Calculated properties

formula  symmetry  case  functional  remark  result
MgBi2O6  Cmmm  -  MACE-MPA-0 (machine-learned potential)  -  elastic Debye temperature 368.9 K
Hf3Se2Te4  P-3m1  -  rVV10  -  energy of formation -0.92 eV/atom
yttrium sulfide (Y2S3)  Fddd, orthorhombic  (001) plane strained biaxially by +2%, remaining dimensions unchanged  PBEsol  -  hole mass (harmonic mean over directions) 0.567 m_e; energy relative to the unstrained cell 6.502 meV/atom; mean in-plane stress, positive in tension 2.232 GPa
intermetallic Co2PtNi  Amm2, orthorhombic  -4.5% (100) biaxial strain  SOGGA  -  net moment 1.12 μB/atom
KCdCO3H  P-6m2  -  HSE06@PBE  -  computed smallest direct gap 3.053 eV
intermetallic Cr4Al3  I4/mmm, tetragonal  (001) plane strained biaxially by +1.6%, remaining dimensions unchanged  PBEsol  doubtful  density of states within about 0.2 eV of the Fermi level 0.453 states/eV per atom; spin polarisation near the Fermi level 12.43 %; largest spin moment on one atom 0.915 μB; energy relative to the unstrained cell 7.832 meV/atom; mean in-plane stress, positive in tension 6.225 GPa
C9H6FNO3Se  P-1, triclinic  -  r²SCAN+D3(BJ)-ATM  -  lowest optical phonon at the zone centre (negative if imaginary) 36.78 cm⁻¹; mean electronic relative permittivity 2.866; long-wavelength refractive index (mean over directions) 1.693
Bi2GeN2O2  P-3m1, trigonal  -  HSEsol  -  computed band gap 1.75 eV
Sb2GaP3  Immm, orthorhombic  -  r2SCAN  -  volume 20.2 Å³/atom
Sc3FeS6  R-3  -  PBEsol  -  net moment 0.10 μB/atom
Ba2Mg2AsSbF2  P4mm, tetragonal  -  PBEsol  -  energy of formation -2.03 eV/atom
intermetallic Co2Pd3Pt3  Fmmm, orthorhombic  -  EAM (force field)  not the ground state  bulk modulus 259 GPa
Y4SnPTe2  Imma, orthorhombic  62% unlike-species pairs, C2/m ordering  r²SCAN+SOC  doubtful: it includes the strain energy of another functional's geometry  energy of formation -1.46 eV/atom
calcium cobalt oxide (CaCo2O3)  Cmmm, orthorhombic  -  PBEsol  doubtful  volume 11.2 Å³/atom
Cu3AsTe4  Pmn21, orthorhombic  +0.75% (001) biaxial strain  r2SCAN  -  longest distance from Te to its first shell of neighbours 2.705 Å; strain normal to the (001) plane -0.476 %
intermetallic NpNi2  R-3m, rhombohedral  under uniaxial strain of +0.5% in the [0001] direction  PBEsol  -  lattice constant a 4.861 Å; lattice constant c 12.19 Å; density 14.16 g/cm³; mean distance to the nearest neighbour 2.570 Å; shortest distance from Ni to its first shell of neighbours 2.430 Å; longest distance from Ni to its first shell of neighbours 2.469 Å
intermetallic MnAl  Pm-3m, cubic  +0.8% (001) biaxial strain  SevenNet-l3i5 (machine-learned potential)  -  volume 12.9 Å³/atom
In2Sb4O8BrCl  I4/mmm, tetragonal  -  AM05  -  volume 15.5 Å³/atom
WCo4Al  F-43m  -  vdW-DF-cx  -  density of states within about 0.2 eV of the Fermi level 1.361 states/eV per atom; spin polarisation near the Fermi level -7.13 %
Cs4Rb2SbP  P-6m2, hexagonal  -  PET-MAD-S 1.6 (machine-learned potential)  without LO-TO splitting  top optical phonon 131 cm-1
Cu2HgSnSe2S2  Fmm2, orthorhombic  -0.8% (001) biaxial strain  r2SCAN  -  longest distance from Cu to its first shell of neighbours 2.430 Å; strain normal to the (001) plane 1.058 %
Ge2N2O  Imm2  -  r²SCAN+rVV10  -  hole mass (harmonic mean over directions) 1.370 m_e
intermetallic LuPt2Ni  P4/mmm, tetragonal  -  PBEsol  -  volume 15.4 Å³/atom
rubidium palladium platinum oxide (Rb2PdPtO4)  C2, monoclinic  Amm2-ordered  PBEsol+DMFT  -  largest lasting moment of a d shell in the paramagnet 0.068 μB; largest instantaneous moment of a d shell 0.907 μB; mass enhancement of the quasiparticles 1.008